HSE06 run on BaGe2P2 [P42mc] finished: valence band complexity factor N_v*K* from HSE06 = 0.9, smallest principal hole effective mass (HSE06) = 0.35 m₀, largest principal hole effective mass (HSE06) = 0.36 m₀, minimum vertical separation between the two highest valence bands near the VBM (HSE06) = 0.55 eV, assured p-type complexity factor at the HSE06 level = 0.9, assured HSE06 hole DOS effective mass = 0.33 m₀
r²SCAN run on Li2Ag6Al [P42/mnm], (101) surface finished: workfunction = 3.78 eV
r2SCAN+rVV10 run on V2AlN [P63/mmc] finished: bulk modulus K = 172 GPa
r2SCAN, harmonic run on Ba2AuScO4 [P4/mmm] finished: minimum optical phonon frequency at q = 0 (r2SCAN, imaginary given as negative) = 71 cm⁻¹, highest zone-centre mode frequency from r²SCAN, neglecting LO–TO splitting = 679 cm⁻¹, softest cell-doubling zone-boundary phonon in r2SCAN (imaginary frequencies given as negative) = 24 cm⁻¹, r2SCAN most negative phonon frequency (0 if no imaginary modes) = 0 cm⁻¹, upper limit of the r2SCAN phonon spectrum = 735 cm⁻¹, ⟨ω_ph⟩ (r2SCAN) = 252 cm⁻¹
r²SCAN run on TiNbGa [P63/mmc], (11-20) surface finished: Cl adsorption energy (r2SCAN) = -2.858 eV
r2SCAN with independent particles and HSE06's gap, where absorption reaches 1 per μm run on Li2CaO2 [P-3m1], gap: HSE06, wavelength: 589, thickness: 500 (remark: by direct transitions alone, 0.28 eV above the indirect gap) finished: absorption onset (α = 1 μm⁻¹) = 6.67 eV
r²SCAN run on La4Ge5Si2 [P2/m], (210) face finished: E_surf = 0.75 J/m2
optB86b-vdW run on (NO2)8PaSb7F48 [Immm] finished: crystallographic density D_x = 3.51 g cm⁻³, formation energy with respect to competing phases = 0 meV atom⁻¹